According to HSE06 ΔSCF, a Si atom (bonded to 3 O at 1.64 to 1.65 Å and 1 Si at 2.63 Å; 1.3 Å from the defect's centre; 3.1 Å into the amorphous SiO2 from the interface) at an O vacancy (charge 0; 3.0 Å into the amorphous SiO2 from the interface) in a stack of SiO$_2$ on the (001) surface of Si$_{0.5}$Ge$_{0.5}$ constrained in plane to the silicon lattice (remark: atoms' shifts narrowly missed their lab check; one small model of the interface; the alloy is an ordered stand-in; the frozen core made Si's shifts 12% too large in test molecules; includes this model's interface dipole) has a Si 2p core-level shift (CLS) from the mean binding energy inside the Si$_{0.5}$Ge$_{0.5}$ in the absence of the defect of 3.67 eV.

According to rev-vdW-DF2, an ordered monolayer of the phosphonic acid C11H23O3P (R-PO(OH)2 → RPO3H* + H*, R = undec-10-enyl, H* on a surface anion) on pristine AlN(10-10) (4.32 molecules per nm², 2 per cell) (remark: protons moved, so the layer isn't quite the equation's product; the molecules pull a cation off the surface, and may etch it) has a count of tail torsion angles in the gauche state of 0 per cell, an average number of bonds to the surface of 3 per molecule and a mean bond length between adsorbate O and surface Al of 1.83 Å.